DFT results

When CuHg2Pd2Pt [No. 99] is calculated with DFT (r2SCAN), the K0 is 150 GPa.
We ran r²SCAN+rVV10 on the BiCl8Sb(100) surface [No. 3] and found that its ionization energy is 7.8 eV.
When MgNiPd2 [P4/mmm] is calculated with DFT (r2SCAN), the density ρ is 8.76 g/cm³, the formation energy with respect to competing phases is 93 meV atom⁻¹, the cohesive energy is 3.99 eV per atom and the DOS at EF is 0.42 per eV per atom.
We ran DFT (r2SCAN) on GaAl3O6 [R-3] and found that its density ρ is 4.66 g/cm³, its formation energy with respect to competing phases is 11 meV atom⁻¹ and its cohesive energy is 6.06 eV per atom.